Computed values

We ran HSE06 on HgGeP2O8 (C2/m, No. 12) and found that its volume is 12.9 Å³ per atom.
When LiNiSn$_{2}$ (Fm-3m) is calculated with r²SCAN, the spin polarisation of the current, negative for the minority spin is 0.00 %, the lowest plasma frequency of any direction is 6.17 eV, the highest plasma frequency of any direction is 6.17 eV, the resistivity times mean free path is 10.0 10⁻¹⁶ Ω m², the resistivity times mean free path, along the best axis is 10.0 10⁻¹⁶ Ω m² and the resistivity times mean free path, along the worst axis is 10.0 10⁻¹⁶ Ω m².
When cadmium diarsenide (P-3m1) is calculated with HSE06 with spin-orbit coupling, the theoretical band gap is 0.00 eV. Experiment gives CdAs2 (tetragonal, I4122) a band gap of 1.0 eV.
We ran r2SCAN+U on CrVO4-type vanadium(III) phosphate (remark: without scattering by spins) and found that its lattice thermal conductivity along a at 600 K by the Boltzmann equation in r2SCAN+U is 11.91 W/(m K), its lattice thermal conductivity along b at 600 K by the Boltzmann equation in r2SCAN+U is 9.09 W/(m K), its lattice thermal conductivity along c at 600 K by the Boltzmann equation in r2SCAN+U is 8.54 W/(m K), its lattice thermal conductivity in its best direction at 600 K by the Boltzmann equation in r2SCAN+U is 11.91 W/(m K) and its mean lattice thermal conductivity with one isotope of each element at 600 K by the Boltzmann equation in r2SCAN+U is 9.85 W/(m K).